DFT results

- gaseous Al(SiH2CH3)(CH3)2: ωB97X-D3(BJ) molecular dipole moment 1.08 D
- clean Ru(0001), surface Ru atom (bonded to 9 Ru, and to Mo of the adsorbate; level with the adsorbate-free surface's top heavy atom) beside the adsorbed product of the step MoCl5 → MoCl4* + Cl*, θ = 0.99 nm⁻²: RPBE ΔSCF on r2SCAN+rVV10 geometries (remark: its lab check passed, but had no case like this; the product may have lower forms) Ru 3d5/2 BE (vs. E_F, one-point calibration to experiment) 279.98 eV, Ru 3d5/2 chemical shift referenced to the substrate's own Ru 3d5/2 line -0.02 eV
- amorphous Ga2O3, Ga atom (bonded to 5 O; 3.95 Å from the defect) at an O vacancy holding one H (charge +1; as H on metal; the missing O was bonded to 3 Ga; nearest metals Ga at 1.8 Å, Ga at 1.9 Å, Ga at 2.4 Å, Ga at 3.3 Å and Ga at 3.6 Å): r²SCAN (remark: such values missed their lab check; a learned potential made the glass; the sign means little, as η is near 1) C_Q(⁷¹Ga) -10.5 MHz, electric field gradient asymmetry parameter 0.90
- isolated N⁰–Cu⁰ atom pair, ΔE = E_pair − ΣE_atom, lowest electronic state identified: scalar-relativistic PBE0 (remark: not checked against measurements) interatomic potential energy U(r) at r = 1.5 Å -0.967 eV